PBE0-D3(BJ)//ωB97X-D3(BJ) run on dissociative attachment of a free electron to CHFBrI (gas phase, products CHFI⁻ and Br) (remark: not checked against measurements) finished: 0 K thermochemical threshold energy = 1.31 eV
PBE0-D3(BJ)//ωB97X-D3(BJ) run on gas-phase ion-pair formation e⁻ + InMe2(NHtBu) → InMe(NHtBu)⁺ + CH3⁻ + e⁻ (remark: not checked against measurements) finished: 0 K thermochemical threshold energy = 8.52 eV
B2GP-PLYP-D3(BJ)//ωB97X-D3(BJ) run on gas-phase dissociative electron attachment e⁻ + SH(NEt2) → SH⁻ + NEt2 (remark: not checked against measurements) finished: 0 K thermochemical threshold energy = 0.25 eV
ωB97M-V//ωB97X-D3(BJ) run on gas-phase dissociative ionization e⁻ + TiCl3(OSiMe3) → TiCl2(OSiMe3)⁺ (rearranged) + Cl + 2 e⁻ (remark: not checked against measurements) finished: 0 K thermochemical threshold energy = 11.55 eV
B2GP-PLYP-D3(BJ)//ωB97X-D3(BJ) run on loss of H⁻ from AlH2F on gas-phase electron attachment to leave neutral AlHF (remark: not checked against measurements) finished: 0 K thermochemical threshold energy = 3.00 eV
ωB97M-V//ωB97X-D3(BJ) run on gas-phase ion-pair formation e⁻ + Ta(O)Me → TaO⁺ + CH3⁻ + e⁻ (remark: not checked against measurements; spin-contaminated) finished: 0 K thermochemical threshold energy = 10.62 eV
CCSD(T)//ωB97X-D3(BJ) run on loss of Br⁻ from CuClBr on gas-phase electron attachment to leave neutral CuCl (remark: not checked against measurements) finished: 0 K thermochemical threshold energy = -1.26 eV
CCSD(T)//ωB97X-D3(BJ) run on dissociative attachment of a free electron to GeFCl2 (gas phase, products GeCl2⁻ and F) (remark: not checked against measurements) finished: 0 K thermochemical threshold energy = 1.74 eV
PBE0-D3(BJ)//ωB97X-D3(BJ) run on gas-phase dissociative electron attachment e⁻ + Si(NH2)(NMe2) → Si(NH2) + NMe2⁻ (remark: not checked against measurements) finished: 0 K thermochemical threshold energy = 3.19 eV
ωB97M-V//ωB97X-D3(BJ) run on dissociative attachment of a free electron to TaI4 (gas phase, products TaI3⁻ and I) (remark: not checked against measurements) finished: 0 K thermochemical threshold energy = 0.93 eV
ωB97M-V//ωB97X-D3(BJ) run on the gas-phase dissociative electron attachment e⁻ + InMe(dmae) → InMe + dmae⁻, dmae: 2-dimethylaminoethoxo (remark: not checked against measurements) finished: 0 K thermochemical threshold energy = 0.65 eV
PBE0-D3(BJ)//ωB97X-D3(BJ) run on ion-pair production in the gas phase (e + C2H5Cl → C2H5⁺ + Cl⁻ + e), parent molecule: chloroethane (remark: not checked against measurements) finished: 0 K thermochemical threshold energy = 8.18 eV
ωB97M-V//ωB97X-D3(BJ) run on gas-phase EI fragmentation AlCl(NH2)2 + e⁻ → [Al(NH2)2]⁺ + Cl + 2e⁻ (remark: not checked against measurements) finished: 0 K thermochemical threshold energy = 11.83 eV
PBE0-D3(BJ)//ωB97X-D3(BJ) run on the gas-phase dissociative ionization e⁻ + AlH2(SiH3) → AlH(SiH3) + H⁺ + 2 e⁻ (remark: not checked against measurements) finished: 0 K thermochemical threshold energy = 16.93 eV
r2SCAN-D4//ωB97X-D3(BJ) run on gas-phase EI fragmentation pathway SiF3(NH2) + e⁻ → [SiF3]⁺ + NH2 + 2e⁻ (remark: not checked against measurements) finished: 0 K thermochemical threshold energy = 14.04 eV
PBE0-D3(BJ)//ωB97X-D3(BJ) run on gas-phase ion-pair formation e⁻ + ZrCl3(acac) → ZrCl3⁺ + acac⁻ + e⁻, acac: acetylacetonato (remark: not checked against measurements) finished: 0 K thermochemical threshold energy = 10.19 eV